crystal	system	theory	remark	transition-state energy relative to that on the clean surface, both referenced to the gas phase [eV]
the reaction Ru(C2H5)Cp(CO)2* → Ru(cyclo[CCHCHCHCH])(C2H5)(CO)2* + H* on Ru(10-15) precovered with 11.8 H per nm²	1.69 nm² cell	rev-vdW-DF2	this method missed its lab check on clean surfaces' barriers; only an estimate, as no saddle converged; it binds differently on the clean surface	1.69
reaction Rh(acac)(cod)* + O* → Rh(cyclo[CH2CH2CHCHCH2CHCHCH])(acac)* + OH* on Rh(211) precovered with 7.9 O per nm²	1.78 nm² cell, acac: acetylacetonate, cod: 1,5-cyclooctadiene	RPBE//rev-vdW-DF2	the layer rearranges into a higher form than its reference, and a lower one may exist; the clean surface was searched harder than the layer; it binds differently on the clean surface; the clean surface's cell may differ in width	1.73
the reaction MoCl5* → MoCl4* + Cl* on Mo(321) precovered with 5.4 Al per nm²	1.11 nm² cell	optB88-vdW//rev-vdW-DF2	the same calculation in rev-vdW-DF2 missed its lab check on clean surfaces' barriers; the clean surface was searched harder than the layer; the clean surface's value is doubtful	2.09